Computed values

compound  case  method  remark  result
nitrogen substituting for oxygen in amorphous indium gallium zinc oxide (In:Ga:Zn = 3:1:1)  O site, original bond lengths Ga–O 1.86 Å, Zn–O 2.06 Å, In–O 2.34 and 2.48 Å  HISS  a learned potential made the glass; not checked against measurements, and a related check on crystals missed; a single hole may be bound too weakly; one site in one model  effective electron correlation energy (U) -0.36 eV
interstitial C near the interface of SiO₂ with the polar 4H-SiC faces, (0001) and (000-1)  0.7 Å into the 4H-SiC from interface 2, the C face, (000-1), of 4H-SiC against SiO2, bonded to 1 C + 3 Si at charge +2, bonded to 1 C + 1 H + 2 Si at charge -2  HSE  one site in one model; the defect moves or rebonds away from this site; its depth differs with its charge; this method missed its lab check  U_eff (q = 0) 1.39 eV; U_eff (q = -1) 1.09 eV